Ca<sub>2</sub>SiTeO<sub>6</sub> (space group Cmc2<sub>1</sub>) by DFT (r2SCAN) → magnetic moment 0.00 μB/atom
Pd<sub>2</sub>S<sub>3</sub>Br (space group C2/m) by hybrid DFT (HSE06) → theoretical band gap 1.02 eV
lanthanum iodide (space group Cmcm) by DFT (PBEsol) → density 5.61 g/cm³ [measured: density = 5.6 g/cm³ (orthorhombic, 298 K)]
Rb<sub>4</sub>TiSe<sub>4</sub> (space group P-42<sub>1</sub>c), spin-paired calculation by DFT (PBE) → formation energy -1.22 eV/atom
perovskite sodium magnesium fluoride (space group Pnma) by r²SCAN0 → theoretical band gap 10.89 eV
ScZnAl (space group P6<sub>3</sub>mc) by DFT (r2SCAN) → magnetic moment 0.00 μB/atom
TlSbB<sub>2</sub>O<sub>6</sub> (space group Cc) by DFT (r2SCAN) → formation energy -1.98 eV/atom
CeScCo<sub>4</sub> (space group F-43m) by DFT (PBE) → shear modulus 44.6 GPa, Young's modulus 122 GPa